Simulation summary

| Formula | Symmetry | Case | Theory | Remark | Formation energy [eV per atom] | experiment |
|---|---|---|---|---|---|---|
| KScHg2F8 | No. 8 | - | PET-MAD-S 1.6 (machine-learned potential) | - | -2.64 | - |
| In2AlAs2Sb | No. 44 | - | DFT-PBEsol | - | -0.18 | - |
| Ba3Sr2V4O15 | No. 164 | - | PBE+U | - | -2.87 | - |
| PdCu7 | No. 25 | - | PW91 | doubtful: it includes the strain energy of another functional's geometry | -0.01 | - |
| W4S5Se3 | No. 6 | Pm atomic arrangement with 25% mixed pairs | DFT (LDA) | doubtful: it includes the strain energy of another functional's geometry | -0.87 | - |
| CdSn3O4 | No. 25 | - | PBE+D3(BJ) | - | -1.19 | - |
| MnCoAl12 | No. 38 | - | DFT-PBE | - | -0.19 | - |
| HgZnSeTe | No. 160 | - | MACE-MPA-0 (machine-learned potential) | - | -0.38 | - |
| ScNbN2Br2 | - | nanosheet | DFT-PBEsol | - | -1.51 | - |
| Pb5Si3C4 | No. 6 | - | DFT (LDA) | doubtful: it includes the strain energy of another functional's geometry | 0.96 | - |
| Cd2SeTe | R3m | - | DFT-PBE | - | -0.53 | - |
| rhombohedral Ca3SiO5 | R3m | - | LAK | doubtful: it includes the strain energy of another functional's geometry | -3.29 | formation enthalpy -700.6 kcal/mol (hatrurite) |
| Ga6TeSe2S3 | No. 8 | - | RPBE+D3 | doubtful: it includes the strain energy of another functional's geometry | -0.60 | - |
| GaAlPSb | No. 160 | - | DFT-PBEsol | - | -0.25 | - |
| Al2AsSb | P3m1 | - | LDA+SOC | - | -0.27 | - |
| GaAl2P3 | No. 8 | - | DFT-PBEsol | doubtful: it includes the strain energy of another functional's geometry | -0.51 | - |
| ZrSnSe4 | No. 10 | - | rev-vdW-DF2 | - | -0.80 | - |
| ZrWGe | No. 46 | - | PET-OMAD-S (machine-learned potential) | - | -0.28 | - |
| PbTaCSn | No. 160 | - | r²SCAN+rVV10 | - | 0.45 | - |
| CrTi3MoN5 | I4mm | - | DFT-PBEsol | not the ground state | -1.32 | - |
| LaZrNO2 | No. 51 | - | DFT-r2SCAN | - | -2.98 | - |
| CoAl2 | No. 164 | - | DFT-r2SCAN | doubtful: it includes the strain energy of another functional's geometry | -0.18 | - |
| SbGaN2 | No. 156 | - | DFT-PBE | - | 0.26 | - |
| RbScFeN2 | No. 115 | - | DFT-PBEsol | not the ground state; doubtful: it includes the strain energy of another functional's geometry | -0.52 | - |
| TaNbSe8 | P422 | - | rSCAN | doubtful: it includes the strain energy of another functional's geometry | -0.58 | - |
| MgSnSi2O7 | C2 | - | DFT-r2SCAN | - | -2.71 | - |
| Nb2TiN3 | No. 139 | - | DFT-PBE | doubtful: it includes the strain energy of another functional's geometry | -1.24 | - |
| TiWN | No. 8 | - | DFT-PBEsol | - | -0.99 | - |
| LaTaO4 | Cmmm | - | DFT-r2SCAN | - | -3.30 | - |
| GaSbSTe2 | Pm | - | DFT-PBEsol | - | -0.19 | - |
| PbCdS2 | No. 156 | - | DFT-PBEsol | - | -0.47 | - |
| In4C3N | Pm-3m | - | DFT-PBE | doubtful: it includes the strain energy of another functional's geometry | 1.18 | - |